Simulation summary

| crystal | symmetry | functional | misfit strain for the best symmetry-preserving match to GaN(0001) [%] | minimal coincident interface area (MCIA) with GaN(0001) at 2% tolerance [Å²] | misfit strain for the best simple symmetry-preserving match to GaN(0001) [%] | misfit strain for the best simple lattice match to GaN(0001) [%] |
|---|---|---|---|---|---|---|
| ScAlO3 | P6_3/mmc | r²SCAN | 1.2 | 9 | 1.2 | 1.2 |
| 36H-SiC | P3m1 | r²SCAN | 3.4 | 105 | 3.4 | 3.4 |